Computed values

monoclinic K₂ReI₆ (space group P2₁/c, monoclinic) by r2SCAN+rVV10 -> C11 19.5 GPa, C12 10.1 GPa, C13 13.1 GPa, C22 18.8 GPa, C23 12.2 GPa, C33 20.9 GPa
monoclinic InSbSe (space group Pm, monoclinic) by r2SCAN+rVV10 -> C11 44.4 GPa, C12 17.7 GPa, C13 8.1 GPa, C22 68.6 GPa, C23 10.1 GPa, C33 27.8 GPa
tetragonal WFe₂Pt₃ (space group P4/mmm, tetragonal) by r²SCAN -> C11 492 GPa, C12 78.4 GPa, C13 166 GPa, C33 370 GPa, C44 128 GPa, C66 70.9 GPa
cubic MgNiIrGa (space group F4̄3m, cubic) by r²SCAN -> C11 195 GPa, C12 154 GPa, C44 102 GPa
cubic Nb₆Ir₇Al₁₆ (space group Fm3̄m, cubic) by r²SCAN -> C11 297 GPa, C12 136 GPa, C44 116 GPa
tetragonal V₅Cr₄Rh (space group P4/mmm, tetragonal) by r²SCAN -> C11 283 GPa, C12 68.1 GPa, C13 68.6 GPa, C33 292 GPa, C44 45.8 GPa, C66 51.6 GPa
tetragonal Ba₃BN₃ (space group P4/mmm, tetragonal) by r²SCAN (remark: elastically unstable) -> C11 97.9 GPa, C12 34.4 GPa, C13 40.5 GPa, C33 134 GPa, C44 -3.7 GPa, C66 36.4 GPa
La4PtN2Te2 (space group C2/m) by r2SCAN+rVV10 -> C46 0.6 GPa
CsCuS6 (space group P-1) by r2SCAN+rVV10 -> C11 27.8 GPa, C12 10.9 GPa, C13 14.0 GPa, C22 34.8 GPa, C23 13.9 GPa, C33 38.7 GPa
monoclinic La₂PtAu₂ (space group C2/m, monoclinic) by r²SCAN -> C46 -2.6 GPa
monoclinic Sr₅Ga₆O₁₄ (space group P2₁/c, monoclinic) by r²SCAN -> C11 148 GPa, C12 77.5 GPa, C13 59.0 GPa, C22 171 GPa, C23 65.4 GPa, C33 172 GPa
monoclinic Er₃Si₃O₁₀F (space group P2₁/c, monoclinic) by r²SCAN -> C44 58.1 GPa, C55 97.8 GPa, C66 64.7 GPa, C15 -5.2 GPa, C25 -14.9 GPa, C35 11.8 GPa
rhombohedral Sr₂Pt₃Cu (space group R3̄m, rhombohedral) by r²SCAN -> C11 195 GPa, C12 83.3 GPa, C13 70.1 GPa, C33 181 GPa, C44 36.6 GPa, C14 4.4 GPa
YScC (space group P21/m) by r2SCAN+rVV10 -> C44 13.2 GPa, C55 16.1 GPa, C66 62.2 GPa, C15 6.0 GPa, C25 -8.4 GPa, C35 3.0 GPa
orthorhombic Hf₃O₃N₂ (space group Cmcm, orthorhombic) by r²SCAN -> C44 83.5 GPa, C55 116 GPa, C66 39.8 GPa
monoclinic ScHf₄Ti (space group C2, monoclinic) by r²SCAN -> C44 59.0 GPa, C55 59.7 GPa, C66 57.5 GPa, C15 -0.3 GPa, C25 -1.0 GPa, C35 -0.6 GPa
orthorhombic In₂TiO₅ (space group Pnma, orthorhombic) by r²SCAN -> C11 257 GPa, C12 141 GPa, C13 111 GPa, C22 342 GPa, C23 150 GPa, C33 273 GPa
orthorhombic Sr₂BiSb₂ (space group Immm, orthorhombic) by r2SCAN+rVV10 -> C44 14.2 GPa, C55 30.3 GPa, C66 17.4 GPa
monoclinic C₄H₁₃Cl₂N₅O₂ (space group C2/c, monoclinic) by r2SCAN+rVV10 -> C46 3.9 GPa
NbCoAs (space group Pnma) by r²SCAN -> C44 108 GPa, C55 98.1 GPa, C66 122 GPa
orthorhombic CuMnGeS₄ (space group Imma, orthorhombic) by r²SCAN -> C44 57.1 GPa, C55 55.3 GPa, C66 15.1 GPa
rhombohedral BiNi₄O₈ (space group R3̄, rhombohedral) by r2SCAN+U -> C15 -2.8 GPa
monoclinic Ca₄IrAu (space group C2/c, monoclinic) by r²SCAN -> C11 70.4 GPa, C12 15.7 GPa, C13 22.7 GPa, C22 66.6 GPa, C23 25.5 GPa, C33 73.7 GPa
hexagonal Ho₆MnTe₂ (space group P6̄2m, hexagonal) by r2SCAN+rVV10 -> C11 108 GPa, C12 48.3 GPa, C13 38.9 GPa, C33 87.5 GPa, C44 49.5 GPa
triclinic MgAuO₂ (space group P1̄, triclinic) by r²SCAN -> C24 29.5 GPa, C25 -22.7 GPa, C26 -29.8 GPa, C34 23.3 GPa, C35 -15.0 GPa, C36 -34.1 GPa
triclinic GaPOS₃ (space group P1, triclinic) by r²SCAN -> C44 31.0 GPa, C55 35.4 GPa, C66 16.8 GPa, C14 -2.9 GPa, C15 -10.3 GPa, C16 0.4 GPa
Mg2Ru5GaB2 (space group Pmc21) by r²SCAN -> C44 72.6 GPa, C55 103 GPa, C66 99.8 GPa
tetragonal SrAu₂Zn₄ (space group P4₂/mnm, tetragonal) by r²SCAN -> C11 85.2 GPa, C12 73.8 GPa, C13 76.0 GPa, C33 121 GPa, C44 30.3 GPa, C66 27.7 GPa
monoclinic Ti₄Nb₄Mo₃ (space group C2/m, monoclinic) by r²SCAN -> C46 -11.7 GPa
monoclinic K₃Ba₂US₆ (space group C2/m, monoclinic) by r2SCAN+rVV10 -> C44 17.1 GPa, C55 20.0 GPa, C66 22.2 GPa, C15 -4.0 GPa, C25 4.4 GPa, C35 -0.6 GPa
orthorhombic YSc₂Sb (space group Cmcm, orthorhombic) by r2SCAN+rVV10 -> C44 38.4 GPa, C55 50.7 GPa, C66 49.4 GPa
monoclinic Ba₄AgAu₃ (space group Pm, monoclinic) by r²SCAN -> C44 16.1 GPa, C55 13.7 GPa, C66 15.9 GPa, C15 -0.7 GPa, C25 0.5 GPa, C35 0.9 GPa